First-principles data

According to HSE06 ΔSCF on r2SCAN geometries, an O atom (neighbours Ga at 1.82 Å (which has 4 O), Zn at 1.95 Å (4 O), In at 2.02 Å (6 O), In at 2.61 Å (6 O); 3.82 Å from the defect) at an O vacancy (charge +2; the missing O was bonded to 1 In, 1 Ga and 1 Zn; nearest metals Zn at 2.3 Å, In at 3.3 Å, Ga at 3.3 Å and In at 3.6 Å) in reduced-density amorphous InGaZnO4 (ρ = 4.75 g cm⁻³) (remark: not checked against measurements; a learned potential made the glass; without the cell's charged background, about 0.2 eV higher per unit of positive charge) has an oxygen 1s core-level binding energy minus its mean value in the film without defects of 0.10 eV.